Calculated properties

| Crystal | Space group | Method | Calculated band gap [eV] |
|---|---|---|---|
| cubic Ba1 Bi1 Hg1 K1 | No. 216 | optB88-vdW | 0.71 |